body-centered cubic Ta by r2SCAN (remark: doubtful: it includes the strain energy of another functional's geometry) -> energy relative to the P42/mnm structure 10.82 meV/atom
wurtzite MgO in P63mc by PBE (remark: doubtful: it includes the strain energy of another functional's geometry) -> energy relative to the P42/mnm structure -19.88 meV/atom